First-principles data

Compound, Symmetry, System, Theory, Remark, Result
SiC, P6_3mc, "substitutional Ni on the Si site at a pure-edge threading dislocation (b = a), 4H polytype, Burgers vector 1/3⟨11-20⟩, line along [0001], glide plane (1-100), lowest core structure found, one defect per 10.1 Å of line", DFT (r2SCAN), not checked against measurements, "charge transition level ε(0/-1) at the dislocation core, relative to the bulk VBM 0.98 eV; (+1/0) transition level above the bulk valence band maximum for the defect in bulk material 0.34 eV; (0/-1) transition level above the bulk valence band maximum for the defect in bulk material 0.76 eV; (-1/-2) transition level above the bulk valence band maximum for the defect in bulk material 2.15 eV"
gallium phosphide (GaP), F-43m, "Ga-site As at the 90° P-core Shockley partial, Burgers vector 1/6⟨112⟩, line along ⟨110⟩, glide plane (111), core structure: glide set, with the double-period reconstruction, one defect per 15.4 Å of line", DFT (r2SCAN), not checked against measurements, (+2/+1) transition level above the bulk valence band maximum for the defect in bulk material 0.43 eV; (+1/0) transition level above the bulk valence band maximum for the defect in bulk material 0.87 eV
Si, Fd-3m, "substitutional V on the Si site at a perfect screw dislocation, Burgers vector 1/2⟨110⟩, line along ⟨110⟩, core structure: glide set, reconstructed with a double period, one defect per 15.4 Å of line", DFT (r2SCAN), not checked against measurements, "charge transition level ε(0/-1) at the dislocation core, relative to the bulk VBM 0.29 eV; (0/-1) transition level above the bulk valence band maximum for the defect in bulk material 0.10 eV"
indium phosphide (InP), F-43m, "P-site Ge in the core of the 90° P-core Shockley partial, Burgers vector 1/6⟨112⟩, line along ⟨110⟩, glide plane (111), core structure: glide set, with the double-period reconstruction, one defect per 16.7 Å of line", DFT (r2SCAN), not checked against measurements, (0/-1) transition level above the bulk valence band maximum for the defect in bulk material 0.12 eV
aluminum arsenide (AlAs), F-43m, "Al-site As in the core of the 30° Al-core Shockley partial, Burgers vector 1/6⟨112⟩, line along ⟨110⟩, glide plane (111), core structure: glide set, with its core atoms paired along the line, one defect per 16.1 Å of line", HSE06 on r2SCAN geometries, "not checked against measurements; includes the potential of a charged line, which depends on the cell", "charge transition level ε(+2/+1) at the dislocation core, relative to the bulk VBM 1.16 eV; charge transition level ε(+1/0) at the dislocation core, relative to the bulk VBM 1.49 eV"